With HSE, we obtain for HgSi2O4 (space group R-3m, no. 166) a theoretical minimum direct energy gap of 3.48 eV, a theoretical electronic band gap Eg with SOC included of 2.80 eV, a crystal density of 3.34 g/cm^3 and a ΔE vs. competing phases of 40 meV per atom.
With the study of a defect in DD-RSH-CAM (with r²SCAN+rVV10's lattice and size correction), we obtain for a sulfur monovacancy in Cs2Ag2SnTe2S2 (space group C2/c, no. 15) a DD-RSH-CAM donor ionization energy of 2.27 eV and an energy distance from the anion vacancy's deepest charge transition level to the closer band edge with the DD-RSH-CAM hybrid functional of 0.69 eV.
With r²SCAN, we obtain for BaMo2O5 (space group P2/m, no. 10) (remark: the magnetic order is undecided) a maximum on-site magnetic moment of 0.32 Bohr magnetons, a net magnetization of 0.00 T, a magnitude of the spin polarisation P at the Fermi energy of 0.00 % and a FM stabilisation energy against the most favourable competing order of -2 meV per magnetic atom.
With r²SCAN, we obtain for LiScRh4Ga2 (space group R-3m, no. 166) a magnetic moment of 0.0 Bohr magnetons per atom.
With r²SCAN, we obtain for ordered Mg12InTe6.5Se6.5 (10-11) (space group R3, no. 146) a surface formation energy of 0.4 J m-2.
With r²SCAN+rVV10, we obtain for LiGe10MoTe8Se4 (space group P3m1, no. 156) a crystal density of 5.99 g/cm^3 and an energy of cohesion of 3.44 eV per atom.
Calculations on K3La2V3O12 (space group Ia-3d, no. 230) with r²SCAN yield a B0 of 58 GPa.
With r²SCAN, we obtain for RbSc15O4 (space group P-6m2, no. 187) a modulus of elasticity in shear of 44 GPa and a modulus of elasticity in tension of 108 GPa.